Computed values

Lu-doped tetragonal (P42/nmc) HfO₂ with Lu on 6.25% of cation sites and compensating vacancies on 1.56% of O sites, +2% biaxial strain relative to the polar phase's (111) plane, lowest-energy orientation for this phase, one Hf₃₀Lu₂O₆₃ SQS cell / DFT-PBEsol (remark: not checked against measurements; the tetragonal cell is distorted, and is tetragonal only on average) / theoretical E_g (counting any defect levels) 4.22 eV
ordered Ga₀.₈₇₅Al₀.₁₂₅As (F4̄3m, cubic), B interstitial, alloy with ordered site occupancies / r²SCAN with HSE06 band edges (remark: a lower state may be missing; a further charge may be stable) / most positive stable charge 1 e / lowest stable charge state q -1 e
SiCl₃* on Si-terminated NiSi₂(111) precovered with 13.0 Si*/nm², surface cell area 1.15 nm² / rev-vdW-DF2 (remark: the surface itself rearranges) / shortest bond from adsorbate Si to surface Si 2.33 angstrom / chlorine–silicon bond length in the adsorbate 2.06 angstrom
P on Si's site with added H near the interface of Si4O5N2 on Si(001), 7.7 Å into the Si from interface 1 / DFT-HSE06 (remark: one site in one model; its depth differs with its charge) / total spin magnetisation in charge state +1 1 μB / highest Hirshfeld atomic spin density, on Si, q = +1 0.23 μB
ordered Hf₀.₅Zr₀.₅O₂ (Pc, monoclinic), H interstitial next to Ta at the Hf position, ordered alloy, lowest-energy configuration for each charge state / DFT-HSE06 (remark: not checked against measurements) / lowest of the three principal elastic dipole components, charge -2, Fermi level pinned to the VBM (positive = lattice dilation) -0.9 eV / P_2 (principal elastic dipole components ordered P_1 ≤ P_2 ≤ P_3, positive = expansive), q = -2, E_F = E_VBM 4.3 eV / largest eigenvalue of the defect force-dipole tensor at charge -2, with the Fermi level at the valence band edge (positive when the defect expands the lattice) 15.0 eV
interstitial H near the interfaces of the HfO₂/SiO₂ stack on Si(001), 1.4 Å into the amorphous SiO2 from interface 1, the upper (001) face of Si against SiO2, bonded to 2 Si at charge +1, bonded to 1 Si at charge -1, Fermi level at the VBM of Si, against H2 molecules / DFT-r2SCAN (remark: one site in one model; its depth differs with its charge; not checked against measurements) / formation energy of the +1 charge state 0.73 eV
initially bare Al(111), then modified (added O: 10.9 per nm²), recoil ejection of Al from the surface, kick along the outward normal to the Al atom, which has 9 Al-Al and 3 Al-O bonds to the surface and lies 0.68 Å below the highest atom, 0.83 nm² cell at 0 K, one trajectory after a recoil of 9.519 eV / r²SCAN molecular dynamics / highest force resisting the escape of Al from the surface 4.57 eV/Å / upward displacement of the Al atom at maximum force 1.97 angstrom / exit angle relative to the surface normal as the aluminum breaks free 0 degrees / in-plane kinetic energy of Al on leaving the surface 0.00 eV / E_k(slab) when the Al gets clear of the surface 1.34 eV / maximum atomic displacement in the slab as the Al atom clears the surface 0.91 angstrom
Ru (P6₃/mmc, hexagonal), decohesion at a (0001) layer of nickel atoms substituting for ruthenium, Γ_Ni = 3.95 nm⁻² (1 per 4 primitive 2D cells), cell charge q = 0, cleaved between atomic planes spaced by 2.13 Å / r²SCAN+rVV10 on r²SCAN geometries (remark: not checked against measurements) / relaxed cleavage energy (sum over both faces) 6.18 J m⁻²
free pair of neutral hafnium and mercury atoms, most stable electronic state found, E = 0 for the dissociated atoms / scalar-relativistic Hartree-Fock (remark: not checked against measurements; lacks spin-orbit coupling, which matters here) / E_int at R = 1.1 Å 200.2 eV / E_int at R = 1.2 Å 129.6 eV / E_int at R = 1.3 Å 85.53 eV / E_int at R = 1.4 Å 57.43 eV / E_int at R = 1.5 Å 39.19 eV / E_int at R = 1.6 Å 27.13 eV
amorphous SiO₂ surface with 4.1 OH nm⁻², etch step (*O)SiF3 + HF(g) + NH3(g) → *OH + NH3(g) + SiF4(g) (HF breaking the last Si-O back bond, with NH3 as the proton's relay; once the site has reacted with 1 HF), initial Si site coordination: 3 F at 1.56/1.57/1.57 Å + 1 O at 1.59 Å, A_cell = 1.45 nm² / ωB97M-V//r²SCAN+rVV10 (remark: not checked against measurements; a proton is already shared or passed in the adsorbed state; one patch of a glass that a learned potential made; one site of one small amorphous model; the surface is metastable, as it has a lower form) / total co-adsorption energy of the two molecules in the initial state, negative for binding -1.47 eV
rhombohedral LaAlO3 (R-3c), N on O's site, net spin 1 μB at charge +4 and 0 μB at charge +3 / HISS (remark: it has rearranged away from the named sites; such values missed their lab check) / PL band width W(0 K) for electron capture by the +4 state 0.65 eV
low-density amorphous structure of InGaZnO₄ at 5.24 grams per cubic centimetre, O atom (bonded to 1 In and 2 Ga; 3.73 Å from the defect) at an O vacancy with one H 3.7 Å away (charge -1; as H on metal; the missing O was bonded to 1 In and 2 Zn; the metals nearest to the vacant site are In at 1.7 Å, Zn at 1.8 Å, Zn at 1.9 Å, Zn at 2.5 Å and Zn at 3.2 Å) / DFT-r2SCAN (remark: such values missed their lab check; a learned potential made the glass; metals trap two of the electrons, and in HSE06 such forms are almost never as stable as charge +1) / ¹⁷O C_Q -5.09 MHz / EFG asymmetry parameter η 0.29